PdHf7O16 [Cc] | DFT (r2SCAN) | bulk elastic modulus: 153 GPa
PuCl5 [C2/c, no. 15] | r2SCAN+rVV10 | bulk elastic modulus: 14 GPa
ScCl2 [P6_3/mmc, no. 194] | r2SCAN+D4 | bulk elastic modulus: 28 GPa
SiC [P-6m2, no. 187] | DFT (r2SCAN) | bulk elastic modulus: 221 GPa; vs experiment: SiC (cubic, F-43m): bulk modulus = 225 GPa
NaNd3SiS7 [P6_3, no. 173] | DFT (r2SCAN) | bulk elastic modulus: 69 GPa
Cs4Ca3I10 [I4/mmm, no. 139] | r2SCAN+rVV10 | bulk elastic modulus: 16 GPa
C15 ZrZn2 [Fd-3m, no. 227] | DFT (r2SCAN) | bulk elastic modulus: 113 GPa
MgAl2SiSb4 [I-4, no. 82] | r2SCAN+rVV10 | bulk elastic modulus: 53 GPa